First-principles data

PET-OMat-S (machine-learned potential) gives Pt at the Ti position in TiAu2 in I4/mmm (1 in every 9 substituted) a ΔE_sub of 1.83 eV. BEEF-vdW predicts that I substituting for S in 2H-NbS2 in P63/mmc (1 in 16) has a ΔE_sub of 0.13 eV. DFT-HSE06 predicts that C at the P position in Ga3Al3N4P2 in P-4m2 (1 in every 8 substituted) (remark: doubtful: it includes the strain energy of another functional's geometry) has a ΔE_sub of 1.00 eV. r2SCAN+D3(BJ) predicts that Lu at the Bi position (3-fold site) in laitakarite (Bi4Se3) in R-3m (1 in every 16 substituted) has a ΔE_sub of -0.77 eV. DFT-HSE06 predicts that Ru at the Rh position in LiScRhSb in F-43m (1 in every 8 substituted) (remark: doubtful: it includes the strain energy of another functional's geometry) has a ΔE_sub of 1.39 eV. DFT-PBEsol gives Ni substituting for Rh in LiZrRhSn in F-43m (1 in 8) a ΔE_sub of 1.65 eV. r2SCAN+SOC gives I at the Te position in ScTeS in Cmcm (1 in every 12 substituted) (remark: doubtful: it includes the strain energy of another functional's geometry) a ΔE_sub of -0.13 eV. AM05 predicts that Cd at the Mo position in molybdenum diphosphide in Cmc21 (1 in every 12 substituted) (remark: doubtful: it includes the strain energy of another functional's geometry) has a ΔE_sub of 4.52 eV.